Computed values

Calculations on N_O defect near the interface between amorphous HfO₂ and the amorphous InGaZn₄O₇ beneath it (site with 1 Ga, 1 In and 2 Zn neighbors in amorphous InGaZn₄O₇, 6.5 Å away from interface 2) with r2SCAN (remark: one site in one model; shallow levels aren't counted; includes a wider rearrangement of the stack; a more oxidized form may be more stable) yield a stable charge state q at E_F = E_V (amorphous InGaZn₄O₇) of 5 e and a q at E_F = E_CBM of amorphous InGaZn₄O₇ of -1 e. Calculations on an O atom (bonded to 4 In; to 4 In and 1 Zn without the defect; 3.47 Å from the defect) at an O vacancy holding two H (charge 0; as two H on metals; the missing O was bonded to 2 In and 2 Zn; nearest metals In at 2.1 Å, Zn at 2.3 Å, In at 2.4 Å, Zn at 2.6 Å and Zn at 3.7 Å) in amorphous InGaZnO_x (In/Ga/Zn molar ratio 5/1/3) with HSE06 on r2SCAN geometries (remark: such values missed their lab check; a learned potential made the glass) yield a ¹⁷O quadrupole coupling C_Q (eQV_zz/h) of 2.67 MHz. Calculations on Cu(P(CH3)3)Cp adsorbed on Al-terminated θ-CuAl2(001) precovered with 6.0 C2H5 per nm² (1.83 nm² surface supercell) with optB88-vdW//rev-vdW-DF2 (remark: the same calculation in rev-vdW-DF2 missed its lab check on clean surfaces; the search may have missed a lower arrangement of the layer; it binds differently on the clean surface) yield an E_ads − E_ads(clean surface), positive if weaker of 1.14 eV. Calculations on a nearest-neighbor Cl_O–Y_Zr pair in monoclinic zirconium oxide [P2₁/c] (charge -1, spin 1/2, on the O site with 3 Zr at a mean 2.09 Å, about C1 symmetry, nucleus: Zr with 7 O at 2.06 to 2.29 Å, 5.56 Å from the atom with the most spin) with DD-PBE0 on HSE06 geometries (remark: not checked against measurements) yield a C_Q(⁹¹Zr) of -25.7 MHz. Calculations on sphalerite-type GaN with Mg and Ta occupying 4.17% and 2.08% of the cation sublattice, respectively (zero pressure, one Ga₄₅Mg₂TaN₄₈ SQS) with r2SCAN (remark: not checked against measurements) yield an energy relative to the wurtzite phase of 25.7 meV per formula unit. Calculations on a nearest-neighbor Si_La–Hᵢ pair in hexagonal lanthanum(III) oxide [P-3m1] (charge +1, spin 1/2, about C1 symmetry, nucleus: Si with 4 O at 1.64 to 1.67 Å, part of the defect, 4.07 Å from the atom with the most spin) with PBEsol on HSE06 geometries (remark: this charge is never the stable one; probably depends on the cell's size; the isotropic part lacks core polarization) yield a ²⁹Si isotropic hf coupling (A_xx + A_yy + A_zz)/3 of -13.5 MHz and an anisotropic part b of the silicon-29 hyperfine interaction (where A∥ = a + 2b) of -0.17 MHz. With RPBE ΔSCF on r2SCAN+rVV10 geometries, we obtain for a Cl atom (bonded to 3 Pd of the surface) of the adsorbed product of the step WCl5 → WCl4* + Cl* on bare (111)-oriented palladium surface (areal coverage of 0.95 per square nanometer) (remark: its lab check passed, but had no case like this; the product may have lower forms) a Cl 2p3/2 core-level binding energy relative to E_F (calibrated against one experimental peak) of 198.06 eV. With harmonic transition-state theory on optB88-vdW//rev-vdW-DF2, we obtain for HCOOH* → HCOO* + H* on Ir(211) at a MeCp precoverage of 1.6 nm⁻² (1.82 nm² surface supercell) (remark: the same calculation in rev-vdW-DF2 missed its lab check on clean surfaces' barriers; any barrier to entering the layer is left out) a log10(reaction probability per collision from the gas) at 300 °C, site blocking by the layer ignored of 0.0. With harmonic transition-state theory on r2SCAN+rVV10//rev-vdW-DF2, we obtain for the reaction CH3CCCCH2* → CH3CC* + CH2C* on Al/Rh-terminated RhAl(110) precovered with 4.9 AlCl per nm² (1.01 nm² cell) (remark: the same calculation in rev-vdW-DF2 missed its lab check on clean surfaces' barriers; an adsorbed state may be short-lived) a lg(k_fwd/s⁻¹) at 200 °C of 0.3, a lg(k_fwd/s⁻¹) at 300 °C of 2.8 and a lg(k_fwd/s⁻¹) at 400 °C of 4.6. With r2SCAN+rVV10, we obtain for the removal of one surface atom as MgCl2(g) on hydroxyl-terminated MgO(111) slab (13.1 bridging OH/nm²) that has adsorbed 6.6 HCl/nm² (surface unit cell of 0.92 nm²) (remark: not checked against measurements; a rebuilt layer, which a real surface needn't reach; an upper bound) an energy cost of removal at the easiest site found, with any ligands abstracted from the surface of 3.07 eV. Calculations on the reaction Ga(C2H5)2* → GaC2H5* + H* + C2H4(g) (β-hydride elimination; the group's β H atom goes to a surface As atom that is two bonds from its site) at a threefold atom at the trench's edge and the dimer atom that it bears (Ga-H and As-Ga(C2H5)2) on otherwise clean (001) surface of GaAs in the β2(2×4) structure (surface cell area 2.55 nm²) with RPBE//r2SCAN+rVV10 (remark: not checked against measurements) yield an E_act, greatest rise from an energy minimum to a first-order saddle point of 2.24 eV, a reverse activation barrier measured from the adsorbed final state of 0.51 eV and an overall kinetic barrier for reaction and desorption (largest cumulative climb between any state and a later one) of 2.24 eV. Calculations on the reaction Ga* + F* + C2H6(g) → Ga(C2H5)* + HF(g) at the added Ga atom (originally bonded to 6 F) on GaF₃(01-12) with one added GaF₃ unit (surface unit cell of 2.01 nm²) with RPBE//r2SCAN+rVV10 (remark: not checked against measurements) yield a reaction energy of the ligand's uptake of 0.45 eV. With r2SCAN+rVV10 on rescaled r2SCAN geometries, we obtain for helium trapped by the nickel vacancy in dinickel silicide [Pnma] (most stable inequivalent Ni site, He with 5 Si + 8 Ni neighbours, including the vacancy formation energy, gaseous He reference, Ni removed to elemental Ni) (remark: not checked against measurements) a heat of solution without zero-point correction of 3.07 eV and an energy of solution corrected for zero-point vibrations using r2SCAN frequencies of 3.18 eV. With PBEsol on r2SCAN geometries, we obtain for antimony diffusion via vacancies in hafnium metal [P6₃/mmc] (replacing hafnium, with a hafnium-site vacancy as its partner) (remark: the same calculation in r2SCAN missed its lab check on differences between solutes) an activation energy for diffusion including vacancy formation, thermal equilibrium vacancies of 3.07 eV and an extrinsic diffusion activation energy (fixed vacancy concentration) of 0.72 eV. Calculations on a loss peak (mostly the O-H stretch of hydrogen-bonded OH bonded to two Al; the lower in wavenumber of 2 such) in the infrared difference spectrum (after less before, reacting groups only, field normal to the surface, 20 cm-1 line width) of the step O-SiMe3* + ZnEt2 → O-ZnEt* + SiMe3Et (earlier: SiMe3(NMe2) binds at O-H and loses NMe2 as HNMe2) on (0001)-oriented α-Al₂O₃ with a hydroxylated surface (15.3 bridging OH sites/nm²) (1.4 nm² supercell) with r2SCAN+rVV10 (remark: such values missed their lab check in r2SCAN+rVV10; the product may have lower forms) yield a ν̃_harm of 3590 cm⁻¹. With PBEsol on rescaled r2SCAN geometries, we obtain for an excess helium atom in a-WN (average over simulation cells, zero-point energy not included) (remark: not checked against measurements; a learned potential made the glass) a solution energy at the most stable site per atom, from He gas of 0.72 eV. Calculations on the decomposition of chemisorbed or physisorbed CH₂CH₂NH₂ to surface-bound CHCH₂NH₂ and H on Co/Si-terminated CoSi₂(110) with optB88-vdW//rev-vdW-DF2 (remark: the same calculation in rev-vdW-DF2 missed its lab check) yield a forward activation barrier from the adsorbed reactant of 0.95 eV. With HSE06, we obtain for Pd_Al in ordered Ga₀.₇₅Al₀.₂₅P [P-43m] (ordered alloy) a distance between Pd and its nearest neighbor P in the +1 charge state of 2.31 Å, a palladium displacement from the lattice site in the +1 charge state of 0.25 Å, a distance between Pd and its nearest neighbor P in the -2 charge state of 2.34 Å, a palladium displacement from the lattice site in the -2 charge state of 0.01 Å, a distance between Pd and its nearest neighbor P in the -3 charge state of 2.32 Å and a palladium displacement from the lattice site in the -3 charge state of 0.01 Å. With rev-vdW-DF2//r2SCAN+rVV10, we obtain for the reaction O2 → O* + O* (dissociative adsorption) on bare Cu(111) facet (surface cell area 0.88 nm²) (remark: not checked against measurements) an adsorption energy before reaction (negative if bound) of -0.92 eV, an E(product) − E(separated reactants) of -2.98 eV and a reaction energy relative to the separated reactants, product at the best site found of -3.25 eV. With r2SCAN+rVV10//rev-vdW-DF2, we obtain for (CH₃)₃CN* release from Mo((CH₃)₃CN)2(N(CH₃)₂)2* to form Mo((CH₃)₃CN)(N(CH₃)₂)2* on Mo(321) bearing a coadsorbed Si layer of 5.4 atoms per nm² (1.67 nm² surface supercell) (remark: the same calculation in rev-vdW-DF2 missed its lab check on clean surfaces' barriers; the clean surface's value is doubtful) a transition-state destabilisation relative to the clean surface, both energies referenced to the gas (positive = less stable) of 2.72 eV. With TASK, we obtain for O-vacancy defect near the interface of an amorphous La₂O₃ film on amorphous SiO₂ (z = 3.3 Å into a-SiO₂ (z = 0 at interface 2), bonding neighbors: 2 Si) (remark: one site in one model; a nearby site is lower; a lower state of another sort isn't counted; the same calculation in HSE06 missed its lab check) an effective correlation energy U (negative for negative-U behavior), charge state +1 of -1.10 eV. With PBEsol (partly with r2SCAN force constants) + T-matrix, we obtain for Liᵢ in m-hafnium dioxide (in the q = +1 charge state) (remark: not checked against measurements; the defect's scattering is probably a little low; a charged defect's resonance can depend on the cell's size; the host's anharmonic force constants fit less well than usual) a lowest resonance frequency in phonon scattering from the phase shifts, including broad resonances of 5.6 THz. With HSE06-D3(BJ) on r2SCAN+rVV10 geometries, we obtain for a parallel bilayer of GaSe-type AlSe midway between AbbA BccB and AbbA CaaC stacking (stacking order: bottom → top, anions: uppercase) (remark: not checked against measurements; sensitive to the layer spacing, which this method didn't relax) a sliding energy measured from the AbbA BccB registry of 19.08 meV per unit cell. Calculations on S_O in β-gallia [C2/m] (3-fold Ga-coordinated O site, mean distance 1.91 Å, total magnetic moment 0 μB for q = +4 and 1 μB for q = +3, metastable configuration for q = +4) with DD-r2SCAN (remark: it has rearranged away from the named sites; the same atoms are lower as another defect; one charge is never the lowest (negative U)) yield a charge-state transition level (+4/+3) referenced to the VBM of 2.42 eV and a charge-state transition level (+4/+3) under the CBM of 3.12 eV.